According to DD-PBE0 on HSE06 geometries, the (H_i + Na_Mg) complex in magnesium oxide (MgO) (charge -1, spin 1/2, about C3v symmetry, nucleus: Mg with 6 O at 1.98 to 2.12 Å, 3.53 Å from the atom with the most spin, mean of 3 alike) (remark: this charge is never the stable one) has a quadrupole coupling eQVzz/h of ²⁵Mg of -7.33 MHz and a net spin on the atom (in its Voronoi cell) of 0.002 electrons.